{"compound": "the gas-phase ligand exchange Zn(CH3)2 + Si2H6 → ZnH(CH3) + CH3SiH2SiH3", "method": "ωB97M-V//ωB97X-D3(BJ)", "remark": "not checked against measurements", "reaction enthalpy at 298 K [kJ/mol]": -13.2, "Gibbs energy of reaction at 100 °C and 1 bar [kJ/mol]": -14.5, "Gibbs energy of reaction at 200 °C and 1 bar [kJ/mol]": -15.1, "Gibbs energy of reaction at 300 °C and 1 bar [kJ/mol]": -15.9, "Gibbs energy of reaction at 400 °C and 1 bar [kJ/mol]": -16.6}
{"compound": "gas-phase reaction Zn(C2H5)(dmap) → Zn(C2H5) + dmap", "system": "dmap: 1-dimethylamino-2-propoxide", "method": "r2SCAN+rVV10//PBE0-D3(BJ)", "remark": "not checked against measurements", "reaction enthalpy at 298 K [kJ/mol]": 371.2}
{"compound": "gas-phase reaction AlH2(CH3) → AlH(CH2) + H2", "method": "r2SCAN+rVV10//PBE0-D3(BJ)", "remark": "not checked against measurements", "reaction enthalpy at 298 K [kJ/mol]": 272.2}
{"compound": "gas-phase reaction Nb((CH3)3CN)(N(CH3)2)3 → Nb(CH3C(CH3)N)(N(CH3)2)3 + CH3", "method": "optB88-vdW//PBE0-D3(BJ)", "remark": "not checked against measurements", "reaction enthalpy at 298 K [kJ/mol]": 262.9}
{"compound": "the gas-phase reaction CrCp2 + H2O → CrCp(OH) + CpH", "method": "ωB97M(2)//PBE0-D3(BJ)", "remark": "not checked against measurements; far from the other functionals; a ground state's spin is unsure", "reaction enthalpy at 298 K [kJ/mol]": 150.3}
{"compound": "gas-phase reaction MoH2(EtCp)2 → Mo(EtCp)2 + H2", "method": "RPBE//PBE0-D3(BJ)", "remark": "not checked against measurements", "reaction enthalpy at 298 K [kJ/mol]": 92.6}
{"compound": "gas-phase reaction CH3CH(CH3)NH2 → CH3CHNH2 + CH3", "method": "ωB97M(2)//PBE0-D3(BJ)", "reaction enthalpy at 298 K [kJ/mol]": 351.8}
{"compound": "gas-phase reaction Pt(CH3)2(cod) → Pt(CH3)2 + cod", "system": "cod: 1,5-cyclooctadiene", "method": "rev-vdW-DF2//PBE0-D3(BJ)", "remark": "not checked against measurements", "reaction enthalpy at 298 K [kJ/mol]": 222.5}
{"compound": "the gas-phase ligand exchange NbF5 + SiH2I2 → NbF4I + SiH2FI", "method": "r2SCAN-D4//ωB97X-D3(BJ)", "remark": "not checked against measurements", "reaction enthalpy at 298 K [kJ/mol]": -13.4}
{"compound": "gas-phase reaction Hf(tBu)Cl3 → HfHCl3 + Me2C=CH2", "method": "ωB97M(2)//PBE0-D3(BJ)", "remark": "not checked against measurements", "reaction enthalpy at 298 K [kJ/mol]": 119.8}
{"compound": "vapor-phase conversion of MoO2Br2 and Al(CH3)3 into MoO2(CH3)Br and Al(CH3)2Br by exchange of ligands", "method": "ωB97M-V//ωB97X-D3(BJ)", "remark": "not checked against measurements", "reaction enthalpy at 298 K [kJ/mol]": -50.5, "Gibbs energy of reaction at 100 °C and 1 bar [kJ/mol]": -55.3, "Gibbs energy of reaction at 200 °C and 1 bar [kJ/mol]": -57.0, "Gibbs energy of reaction at 300 °C and 1 bar [kJ/mol]": -58.8, "Gibbs energy of reaction at 400 °C and 1 bar [kJ/mol]": -60.7}
{"compound": "gas-phase reaction Si(NEt2)4 + H2O → Si(NEt2)3(OH) + HNEt2", "method": "r2SCAN-D4//PBE0-D3(BJ)", "remark": "not checked against measurements", "reaction enthalpy at 298 K [kJ/mol]": -50.5}